DFT results

1. (100)-oriented GeTiO4 surface in Cmmm, 9.6 Å thick: DFT (PBEsol) ionization potential 7.5 eV